Crystal & Case & Theory & Remark & Core-level Zr 3d5/2 binding-energy shift (relative to the substrate's own line) [eV] \\
\hline
hydroxylated monoclinic ZrO$_{2}$($\bar{1}$11) surface (4.5 bridging OH/nm²) & surface Zr atom (bonded to 6 O and H, and to C of the adsorbate; 1.3 Å below the adsorbate-free surface's top heavy atom) beside intact adsorbed InMe3, coverage 0.75 per nm² & PBEsol ΔSCF on r2SCAN+rVV10 geometries & its lab check passed, but had no case like this; a bond of the surface opens; less sure for a transition metal in a compound & 0.28 \\